First-principles data

C2H5 on CH2CHCH2-precovered Mo(110) (2.7 CH2CHCH2/nm²), 1.12 nm² surface supercell by rev-vdW-DF2 => smallest bond length between C of the adsorbate and Mo of the surface 2.28 Å, smallest bond length between H of the adsorbate and Mo of the surface 2.11 Å, longest C-H bond length in the adsorbate 1.15 Å, carbon–carbon bond length in the adsorbate 1.53 Å